Computed values

PBEsol predicts that silicon-site gallium in tetragonal tungsten disilicide (with 25% gallium) has a lattice constant a of 3.211 Å, a lattice constant c of 8.014 Å, a mean distance from the doped site to its 10 nearest neighbours of 2.647 Å and a change in volume per atom of 2.914 %.
TPSS gives CaIn₂Si₂ (calcium indium silicide) (space group P4mm) (remark: doubtful: it includes the strain energy of another functional's geometry) a formation energy of 0.06 eV/atom.
r2SCAN+rVV10 gives silicon-site phosphorus (next to 4 Si) in GeSi₂ (space group P3m1) (sublattice concentration 1/36) a substitution energy of 0.36 eV.
r2SCAN+D3(BJ) gives sulfur-site nitrogen (next to 3 Hf) in HfSnS₂Se₂ (space group P3m1) (sublattice concentration 1/8) (remark: doubtful) a substitution energy of 1.80 eV.
PBE predicts that the (10-10) surface of Ti2CN (space group R-3m) (5.2 Å film) has a work function of 3.97 eV.
HSE06 predicts that the (001) surface of NaBiO₂ (sodium bismuth oxide) (space group C2/c) (film 9.6 angstroms in thickness) has an electron affinity of 2.37 eV.
PBE+D3(BJ) predicts that SbI₃Cl₃F₅ (space group P1) has a formation energy of -1.24 eV/atom.
r2SCAN predicts that the (010) surface of SnGeSb₂Te₅ (space group Cm) (film 12.4 angstroms in thickness) has a mean distance to the nearest neighbour of 2.808 Å, a distance between the film's outermost nuclei of 9.864 Å and a shortest distance between two atoms of 2.718 Å.
optB86b-vdW predicts that the (11-20) surface of ordered SnS₀.₅Se₀.₅ (space group R-3m) (film 8.3 angstroms in thickness) has a computed band gap of 0.76 eV.
PBEsol predicts that the (10-10) surface of InGa₅N₆ (indium gallium nitride) (space group P31m) (film 4.9 angstroms in thickness) has a surface energy of 1.86 J/m2.
HSE06 gives Sb₄SeS₃I₄ (space group Pm) a computed band gap of 2.03 eV.
HSE03 gives TiSiC₂ (space group R3m) a computed widest gap near the Fermi level of 1.938 eV and a computed gap between filled and empty levels of 1.938 eV.